Calculated properties

The reaction Hf(tfac)* + F* + Htfac(g) → Hf(tfac)2* + HF(g) (tfac = trifluoroacetylacetonate) at a top Hf atom (originally bonded to 6 F; already out on the surface, 6.3 Å from its lattice site) on m-HfO2(-111) fluorinated to 18.3 F per nm² (restructured surface, 1.31 nm² supercell) was studied in HSE06-D3(BJ)//r2SCAN+rVV10 (remark: not checked against measurements; crowded by its periodic images; the surface has many rebuilt forms, and lower ones may exist; the surface is metastable, as it has a lower form), where its reaction energy for uptake of the ligand equals -0.65 eV.

Within r2SCAN+rVV10, the reaction Y(acnac)* + Hacnac(g) → Y(acnac)2* + H* (on O) (acnac = 4-iminopent-2-en-2-olate) at a top Y atom (originally bonded to 5 O) on clean Y2O3(111), bixbyite (D5_3) structure (1.94 nm² surface cell) (remark: not checked against measurements; a state may be metastable) is found to have a reaction energy for uptake of the ligand of -2.27 eV.

Within ωB97M-V//r2SCAN+rVV10, the reaction Ga(OH)2* + F* + H2O(g) → Ga(OH)3* + HF(g) at a top Ga atom (originally bonded to 5 F) on GaF3(01-12) at its fivefold site (2.01 nm² surface cell) (remark: not checked against measurements) is found to have a reaction energy for uptake of the ligand of 0.05 eV.

The reaction Zr(C2H5)2* + F* + C2H6(g) → Zr(C2H5)3* + HF(g) at a top Zr atom (originally bonded to 6 F) on amorphous ZrF4 (a-ZrF4) (1.39 nm² surface cell) was studied in ωB97M-V//r2SCAN+rVV10 (remark: not checked against measurements; one site of one small amorphous model), where its reaction energy for uptake of the ligand equals 2.85 eV.